First-principles data

Calculations on Y6Lu2O [Fm-3m] with SevenNet-l3i5 (machine-learned potential) yield a G_VRH of 10.08 GPa, an aggregate Young's modulus Y (VRH) of 28.27 GPa, a C11 of 59.44 GPa, a C12 of 42.48 GPa, a C44 of 11.31 GPa and a maximum zone-centre vibrational frequency of the computational cell of 375.7 1/cm. Calculations on the (11-20) facet of TaNi2P2 [P-3m1] (slab thickness = 14.6 Å) with DFT (PBEsol) yield a density of states N(E) averaged over approximately E_F ± 0.2 eV of 0.566 states/eV per atom. With DFT (PBEsol), we obtain for Sn replacing As (Sn_{As}) in NaScAs2O7 [C2] (16.7% Sn doping) a total magnetic moment per cell of 1 μ_B and a largest single-site spin moment (m_max) of 0.240 μ_B. Calculations on MgFeAlO4 [Imma] with DFT (r2SCAN) (remark: not the ground state) yield a magnetic moment of 0.7 μB/atom. In the lab, MgFeAlO4 (spinel, Fd-3m) shows a saturation moment per atom of 0.043 μB.